DFT results

Q: What does DFT-PBEsol give for rhombohedral KBiTe2(10-10) (R-3m) (7.8 Å film)?
A: The work function is 4.13 eV.

Q: What does r2SCAN+SOC give for tetragonal Ti4MoIr3(100) (I4/mmm) (4.4 Å film)?
A: The work function is 4.36 eV.

Task: estimate the hybrid DFT (HSE06) result for a film with its surfaces parallel to the (110) planes of Ba3Ca (about 14 Å thick, with La for the outermost Ba).
Answer: work function 2.76 eV

Q: What does HSEsol give for rhombohedral Sr4In2Ga(10-11) (R-3m) (14.3 Å film)?
A: The work function is 2.86 eV.

Q: What does SG4 give for orthorhombic Ba2TaAs3(100) (Cmcm) (12.8 Å film)?
A: The work function is 2.05 eV.

Q: What does hybrid DFT (HSE06) give for the (11-20) surface of Mo2CoNiSi2 (R3m) (5.8 Å film)?
A: The work function is 4.45 eV.

Task: estimate the hybrid DFT (HSE06) result for rhombohedral Sn3P4(11-20) (R-3m) (6.1 Å film).
Answer: work function 4.39 eV

Task: estimate the DFT (r2SCAN) result for hexagonal Ti4GaC2Se(11-20) (P-6m2) (6.3 Å film).
Answer: work function 3.58 eV